Simulation summary

At the r²SCAN+rVV10 level, the (1 1 0) facet of BaOSb2Sr3 (I4mm, #107) shows a surface energy of 0.74 J/m^2.
According to DFT-r2SCAN, the (111) surface of V20RuSi4C7 (Cmm2) has a surface energy of 2.83 J/m^2.
According to DFT-r2SCAN, the (20-21) facet of Mn2RhTi3 (P-3m1, #164) has a surface energy of 2.22 J/m^2.
According to r²SCAN+rVV10, the (100) surface of Rb3GeSe3 (C2/c) has a surface energy of 0.36 J/m^2.